Calculated properties

| Crystal | Space group | System | Method | Result |
|---|---|---|---|---|
| matlockite-type SrClF | P4/nmm | - | HSE | calculated minimum direct band gap 7.34 eV |
| SrAl2 | Imma | - | r²SCAN | magnetic moment per atom 0.00 μ_B/atom |
| hexagonal Ba<sub>5</sub>Ga<sub>5</sub>Sb | P-6m2 | (10-10)-oriented surface | r²SCAN | surface energy γ 0.58 J/m^2 |
| triclinic As<sub>16</sub>S<sub>17</sub> | P1 | - | r2SCAN+rVV10 | bulk modulus 11 GPa |
| orthorhombic ZrTaOs | Imma | (211)-oriented surface | r²SCAN | surface energy γ 2.62 J/m^2 |
| tetragonal In<sub>4</sub>Sb<sub>3</sub>Se | I-42m | (102)-oriented surface | r2SCAN+rVV10 | surface energy γ 0.44 J/m^2 |
| orthorhombic CaB<sub>2</sub>C<sub>6</sub> | Cmcm | (001)-oriented surface | r²SCAN | surface energy γ 0.97 J/m^2 |
| Nb2TcOs | Fm-3m | (111) surface | r²SCAN | surface energy γ 2.83 J/m^2 |